Computed values

tetragonal IrO2 (P4_2/mnm), ruthenium impurity atoms dissolved, element-rich limits at μi = μi(pure element) or where a vacancy formation energy reaches zero, other compounds neglected by PBEsol on r2SCAN geometries (remark: the same calculation in r2SCAN missed its lab check; this route is in doubt) -> equilibrium activation energy Q for diffusion via Ir vacancies in the Ir-rich limit, measured from its lowest-energy site 7.46 eV, equilibrium activation energy Q for diffusion via Ir vacancies in the O-rich limit, measured from its lowest-energy site 4.81 eV